Calculated properties

1. O-deficient antipolar orthorhombic (Pbca) HfO₂ with 1.56% of the O sites vacant, uncompensated, clamped to the polar phase's (001) plane at +2% biaxial strain, in its own lowest orientation, Hf32O63 cell: r2SCAN+rVV10 mean Bader charge of Hf 2.69 e, mean Bader charge of O -1.37 e
2. vacancy-compensated, anion-doped Pca2₁ HfO₂ with N on 6.25% of anion sites and 3.12% of O sites empty, stress-free, Hf32O58N4 cell: r2SCAN+rVV10 mean Bader charge of Hf 2.71 e, mean Bader charge of O -1.37 e, mean Bader charge of N -1.80 e